According to DFT-r2SCAN, Ni3Cu (space group Cmmm) has a near-Fermi-level density of states (DOS, window half-width ≈ 0.2 eV) of 0.977 states/eV per atom, a Fermi-surface average of vF of 3.066 10⁵ m/s, a spin polarization P close to the Fermi level of -68.14 % and a largest single-site spin moment (m_max) of 0.665 Bohr magnetons.
According to optB88-vdW, MoAsI (space group P-6m2) has a near-Fermi-level density of states (DOS, window half-width ≈ 0.2 eV) of 1.002 states/eV per atom.
According to DFT-r2SCAN, ordered W0.5Mo0.5N (space group Imm2) has a near-Fermi-level density of states (DOS, window half-width ≈ 0.4 eV) of 0.527 states/eV per atom and an E − E(P-6m2 order, 25% unlike pairs) of 5.699 meV atom⁻¹.
At the DFT-PBEsol level, Ta5MoN6 (space group P-6m2) (biaxially strained by -1.2% in the (0001) plane) shows a near-Fermi-level density of states (DOS, window half-width ≈ 0.4 eV) of 0.180 states/eV per atom, an energy difference ΔE with respect to the unstrained lattice of 7.872 meV atom⁻¹ and an avg. in-plane stress (+ = tension) of -9.699 GPa.